DFT results

Q: What does rev-vdW-DF2 give for Zr(N(CH3)2)4 adsorbed on Si-terminated ZrSi2(021) (axes c < a < b)?
A: The shortest adsorbate-to-substrate Zr–Si bond distance is 3.20 angstrom, the shortest Zr(adsorbate)–Zr(surface) bond length is 3.37 angstrom, the shortest adsorbate-to-substrate N–Si bond distance is 1.88 angstrom, the r_max(Zr–N), adsorbate-internal bonds is 2.48 angstrom and the r_max(C–N), adsorbate-internal bonds is 1.48 angstrom.